First-principles data

Compound & Symmetry & System & Method & Result \\
\hline
cubic W3Cr & Fm-3m, No. 225 & - & LDA & enthalpy of formation 0.06 eV per atom \\
hexagonal Y2Fe3Al (10-10) & P6_3/mmc, No. 194 & slab thickness = 8.9 Å & HSE06 & calculated band gap 0.00 eV \\